Calculated properties

With r2SCAN+rVV10, we obtain for C15H13Cl2N3O5Pt [P-1] an E_coh (SOC) of 4.84 eV per atom.
Calculations on KNaOsCl6 [P312] with r2SCAN+rVV10 yield an E_coh (SOC) of 3.36 eV per atom.
Calculations on C13H11N3O2Os [P-1] with r2SCAN+rVV10 yield an E_coh (SOC) of 5.26 eV per atom.
With r²SCAN, we obtain for LuHfF7 [P21] an E_coh (SOC) of 6.02 eV per atom.
With r²SCAN, we obtain for KTaSiS5 [P-1] an E_coh (SOC) of 4.59 eV per atom.
Calculations on CaWO4 [Cmc21] with r²SCAN yield an E_coh (SOC) of 6.27 eV per atom.
With r²SCAN, we obtain for RbKPt2O4 [Amm2] an E_coh (SOC) of 3.96 eV per atom.
With r2SCAN+rVV10, we obtain for C30H28Cl2N4O2Pt [P-1] an E_coh (SOC) of 4.98 eV per atom.
Calculations on α-PtO2 [P63mc] with r2SCAN+rVV10 yield an E_coh (SOC) of 4.39 eV per atom.
With r²SCAN, we obtain for CaTaNbO6 [P-31c] an E_coh (SOC) of 6.83 eV per atom.
With r²SCAN, we obtain for K2PtH6 [Fm-3m] an E_coh (SOC) of 2.80 eV per atom.
With r2SCAN+rVV10, we obtain for C2H6Cl3O2Ta [P-1] an E_coh (SOC) of 4.32 eV per atom.
With r²SCAN, we obtain for TiMnIrSi [F-43m] an E_coh (SOC) of 5.46 eV per atom.
With r²SCAN, we obtain for K2PtF6 [P-3m1] an E_coh (SOC) of 3.75 eV per atom.
With r²SCAN, we obtain for Ni2RhIr3 [C2/c] an E_coh (SOC) of 5.59 eV per atom.
Calculations on HfOS [P4/nmm] with r²SCAN yield an E_coh (SOC) of 6.68 eV per atom.